Ga2AsI (space group Cm), sheet, 1 layer by DFT (r2SCAN) (remark: doubtful) => ionisation energy 4.58 eV
CdHgTe2 (space group R3m), neutral Hg-on-Te antisite (next to 1 Cd and 3 Hg), 28-atom cell, from the pure elements by DFT (PBEsol) => defect formation energy 1.93 eV
CMo₂Si(100) surface (space group No. 31), 6.0 Å thick film by DFT (r2SCAN) => workfunction 4.48 eV
OZn(101̄0) surface, 5.6 Å thick film by DFT (PBE) (remark: doubtful: it includes the strain energy of another functional's geometry) => specific surface energy 0.83 J/m²
Pt2Pd3 (space group Immm), (010) surface, 7.9 Å film by EAM (force field) => specific surface energy 1.90 J/m²
InS (space group Pnnm), (010) surface, 21.4 Å film by DFT (PBE) => workfunction 4.44 eV
In2Ga2SSe3 (space group P3m1), Pb substituting for In (site 1 of 2), 25% Pb by PW91 (remark: doubtful) => cell spin magnetic moment 0.218 μB, largest local spin magnetic moment μ_spin 0.030 μB
LiAgF2 (space group I-42d) by PBE0@PBE => theoretical E_g 4.01 eV